Within DFT-PBEsol, Ni3 Si2 (P-6m2) is found to have a theoretical density of 6.592 g/cm^3, an average nearest-neighbor distance ⟨dNN⟩ of 2.278 angstrom, a cell length a of 3.760 angstrom, a unit cell dimension c of 4.779 angstrom and a ⟨d⟩ from the Ni site to its 11 NNs of 2.439 angstrom. Experiment gives Ni3 Si2 (orthorhombic, Cmc21) a density of 6.75 g/cm³.
Within DFT-PBE, Ir (Fd-3m) is found to have a theoretical density of 20.43 g/cm^3, an average nearest-neighbor distance ⟨dNN⟩ of 2.696 angstrom, a cell length a of 7.211 angstrom and an average distance from the Ir site to the atoms in its nearest-neighbour shell of 2.820 angstrom. When Ir (cubic, Fm-3m) is measured, the density is 22.5 g/cm³.
Within PBE+D3(BJ), SbAsP2Cl2 (P-6m2) is found to have a theoretical density of 3.734 g/cm^3, an average nearest-neighbor distance ⟨dNN⟩ of 2.636 angstrom, a cell length a of 3.826 angstrom, a unit cell dimension c of 11.56 angstrom and a ⟨d⟩ from the As site to its 6 NNs of 2.484 angstrom.
Within DFT-PBE, Au2 Li1 (P-3m1) is found to have a theoretical density of 13.23 g/cm^3, an average nearest-neighbor distance ⟨dNN⟩ of 2.712 angstrom, a cell length a of 2.905 angstrom, a unit cell dimension c of 6.884 angstrom and a ⟨d⟩ from the Au site to its 12 NNs of 2.908 angstrom.